Computed values

With HSE06 on r2SCAN geometries, we obtain for a Zn atom (bonded to 4 O; to 5 O without the defect; 3.13 Å from the defect) at an O vacancy with one H 3.0 Å away (charge -1; as H on metal; the missing O was bonded to 2 Ga and 2 Zn; the metals nearest to the vacant site are Ga at 1.1 Å, Ga at 1.7 Å, Zn at 2.5 Å, Ga at 3.2 Å and Zn at 3.4 Å) in a-Ga-Zn-O (cation ratio Ga:Zn = 2:1) (remark: such values missed their lab check; a learned potential made the glass; metals trap two of the electrons; includes a lasting rearrangement of the glass) a ⁶⁷Zn quadrupole coupling constant (C_Q) of -13.0 MHz.